We ran DFT (r2SCAN) on ErNiB4 (Pbam) and found that its mean atoms-in-molecules (AIM) charge on Er is 1.72 e, its mean atoms-in-molecules (AIM) charge on Ni is 0.22 e and its mean atoms-in-molecules (AIM) charge on B is -0.49 e.
We ran r2SCAN+rVV10 on LuSbI6 (C2) and found that its mean atoms-in-molecules (AIM) charge on Lu is 1.91 e, its mean atoms-in-molecules (AIM) charge on Sb is 1.06 e and its mean atoms-in-molecules (AIM) charge on I is -0.50 e.
We ran r2SCAN+U on Co2FeF6 (P42/mnm) and found that its mean atoms-in-molecules (AIM) charge on Co is 1.56 e, its mean atoms-in-molecules (AIM) charge on Fe is 1.61 e and its mean atoms-in-molecules (AIM) charge on F is -0.79 e.
We ran r2SCAN+U on Sr4Ca4Mn7TiO24 (Cm) and found that its mean atoms-in-molecules (AIM) charge on Sr is 1.61 e, its mean atoms-in-molecules (AIM) charge on Ca is 1.62 e, its mean atoms-in-molecules (AIM) charge on Mn is 2.02 e, its mean atoms-in-molecules (AIM) charge on Ti is 2.36 e and its mean atoms-in-molecules (AIM) charge on O is -1.23 e.
When BaZnCl4 (Pnna) is calculated with r2SCAN+rVV10, the mean atoms-in-molecules (AIM) charge on Ba is 1.63 e, the mean atoms-in-molecules (AIM) charge on Zn is 1.18 e and the mean atoms-in-molecules (AIM) charge on Cl is -0.70 e.
When NaErS2 (R-3m) is calculated with DFT (r2SCAN), the mean atoms-in-molecules (AIM) charge on Na is 0.87 e, the mean atoms-in-molecules (AIM) charge on Er is 1.97 e and the mean atoms-in-molecules (AIM) charge on S is -1.42 e.
When CuAg3Zn4 (P4/mmm) is calculated with DFT (r2SCAN), the mean atoms-in-molecules (AIM) charge on Cu is -0.20 e, the mean atoms-in-molecules (AIM) charge on Ag is -0.28 e and the mean atoms-in-molecules (AIM) charge on Zn is 0.26 e.
When Ba3Sn (P63/m) is calculated with DFT (r2SCAN), the mean atoms-in-molecules (AIM) charge on Ba is 0.82 e and the mean atoms-in-molecules (AIM) charge on Sn is -2.25 e.
When C14H12CdN6O6 (P21/c) is calculated with r2SCAN+rVV10, the mean atoms-in-molecules (AIM) charge on Cd is 1.37 e, the mean atoms-in-molecules (AIM) charge on C is 0.57 e, the mean atoms-in-molecules (AIM) charge on O is -1.26 e, the mean atoms-in-molecules (AIM) charge on N is -1.00 e and the mean atoms-in-molecules (AIM) charge on H is 0.35 e.
When C13H12N4O2 (P-1) is calculated with r2SCAN+rVV10, the mean atoms-in-molecules (AIM) charge on C is 0.42 e, the mean atoms-in-molecules (AIM) charge on H is 0.18 e, the mean atoms-in-molecules (AIM) charge on O is -1.23 e and the mean atoms-in-molecules (AIM) charge on N is -1.31 e.
When Sr2Ru5B4 (Fmmm) is calculated with DFT (r2SCAN), the mean atoms-in-molecules (AIM) charge on Sr is 1.35 e, the mean atoms-in-molecules (AIM) charge on Ru is -0.28 e and the mean atoms-in-molecules (AIM) charge on B is -0.33 e.
When SrYAgS3 (Pnma) is calculated with DFT (r2SCAN), the mean atoms-in-molecules (AIM) charge on Ag is 0.21 e, the mean atoms-in-molecules (AIM) charge on Sr is 1.57 e, the mean atoms-in-molecules (AIM) charge on Y is 2.02 e and the mean atoms-in-molecules (AIM) charge on S is -1.26 e.
When Ag2HgSiSe2S2 (Fmm2) is calculated with DFT (r2SCAN), the mean atoms-in-molecules (AIM) charge on Ag is 0.40 e, the mean atoms-in-molecules (AIM) charge on Hg is 0.54 e, the mean atoms-in-molecules (AIM) charge on Si is 2.43 e, the mean atoms-in-molecules (AIM) charge on Se is -0.82 e and the mean atoms-in-molecules (AIM) charge on S is -1.06 e.
We ran r2SCAN+U on Ca3Mo2O7 (Cmc21) and found that its mean atoms-in-molecules (AIM) charge on Ca is 1.59 e, its mean atoms-in-molecules (AIM) charge on Mo is 2.32 e and its mean atoms-in-molecules (AIM) charge on O is -1.34 e.
When CsMnTe2 (C2/m) is calculated with r2SCAN+rVV10, the mean atoms-in-molecules (AIM) charge on Cs is 0.76 e, the mean atoms-in-molecules (AIM) charge on Mn is 0.89 e and the mean atoms-in-molecules (AIM) charge on Te is -0.83 e.
When Sr2ScS3 (P-3m1) is calculated with DFT (r2SCAN), the mean atoms-in-molecules (AIM) charge on Sr is 1.46 e, the mean atoms-in-molecules (AIM) charge on Sc is 1.71 e and the mean atoms-in-molecules (AIM) charge on S is -1.55 e.
We ran r2SCAN+rVV10 on Cs2US2Cl4 (C2/m) and found that its mean atoms-in-molecules (AIM) charge on Cs is 0.87 e, its mean atoms-in-molecules (AIM) charge on U is 2.30 e, its mean atoms-in-molecules (AIM) charge on S is -0.73 e and its mean atoms-in-molecules (AIM) charge on Cl is -0.64 e.
When Cs3ScCl6 (C2/c) is calculated with r2SCAN+rVV10, the mean atoms-in-molecules (AIM) charge on Cs is 0.87 e, the mean atoms-in-molecules (AIM) charge on Sc is 2.03 e and the mean atoms-in-molecules (AIM) charge on Cl is -0.77 e.
When Cu3Ag (Cmmm) is calculated with DFT (r2SCAN), the mean atoms-in-molecules (AIM) charge on Cu is 0.04 e and the mean atoms-in-molecules (AIM) charge on Ag is -0.12 e.
When La2RuIr3Ge4 (P-4m2) is calculated with DFT (r2SCAN), the mean atoms-in-molecules (AIM) charge on La is 1.64 e, the mean atoms-in-molecules (AIM) charge on Ru is -0.47 e, the mean atoms-in-molecules (AIM) charge on Ir is -1.21 e and the mean atoms-in-molecules (AIM) charge on Ge is 0.21 e.
When TiPd2Zn (Fm-3m) is calculated with DFT (r2SCAN), the mean atoms-in-molecules (AIM) charge on Ti is 1.55 e, the mean atoms-in-molecules (AIM) charge on Pd is -0.91 e and the mean atoms-in-molecules (AIM) charge on Zn is 0.27 e.
We ran DFT (r2SCAN) on ScTiSi2 (Amm2) and found that its mean atoms-in-molecules (AIM) charge on Sc is 1.45 e, its mean atoms-in-molecules (AIM) charge on Ti is 1.24 e and its mean atoms-in-molecules (AIM) charge on Si is -1.34 e.
We ran r2SCAN+rVV10 on Rb4La3YS8 (R-3m) and found that its mean atoms-in-molecules (AIM) charge on Rb is 0.80 e, its mean atoms-in-molecules (AIM) charge on La is 1.92 e, its mean atoms-in-molecules (AIM) charge on Y is 2.05 e and its mean atoms-in-molecules (AIM) charge on S is -1.38 e.
We ran DFT (r2SCAN) on Ti5MnSn3 (P63/mcm) and found that its mean atoms-in-molecules (AIM) charge on Ti is 1.06 e, its mean atoms-in-molecules (AIM) charge on Mn is -1.05 e and its mean atoms-in-molecules (AIM) charge on Sn is -1.42 e.